At the r2SCAN level, monoclinic Ge1 S4 Sc5 Se1 [C2/m, monoclinic] shows an average distance d<sub>avg</sub> from Se to the 4 nearest atoms of 2.662 Å and an average distance d<sub>avg</sub> from S to the 4 nearest atoms of 2.626 Å.